First-principles data

1. Ta2V4O9 [No. 150]: r2SCAN+U, with HSE06's ε∞ static dielectric constant 15.0
2. CaTi2O5 [Pmmn]: r2SCANh static dielectric constant 11.3